Computed values

We ran r²SCAN+rVV10 on an ultrathin sheet of SnPtO4 (space group No. 12) (3 ML) and found that its ionisation energy is 7.63 eV.
We ran WC on the (11-20) surface of InAl3As3Sb (space group R3m) (10.4 Å film) and found that its ionisation energy is 4.90 eV.
We ran HSEsol on the Zr_Hf defect (next to 6 S) in a sheet of Hf2SnS5Se (1 of 6 replaced) and found that its ionisation energy is 6.91 eV.
We ran optPBE-vdW on the (11-20) YScCu2O4 surface (space group No. 164) (film thickness 6.7 Å) and found that its ionisation energy is 4.42 eV.